r²SCAN on HSE06 geometries gives Y(Hf)–Ta(Hf) in monoclinic hafnia (charge +1, spin 1/2, about C1 symmetry, nucleus: Hf with 7 O at 2.06 to 2.18 Å, 2.15 Å from the atom with the most spin) a net spin on the atom (in its Voronoi cell) of -0.016 electrons. DD-PBE0 on HSE06 geometries predicts that Si(C)–B(C) in 4H-silicon carbide (4H polytype, charge 0, spin 1/2, on the quasi-cubic site of C and the quasi-cubic site of C, about C1 symmetry, nucleus: Si with 4 C at 1.88 to 1.89 Å, 4.78 Å from the atom with the most spin) has a net spin on the atom (in its Voronoi cell) of 0.011 electrons.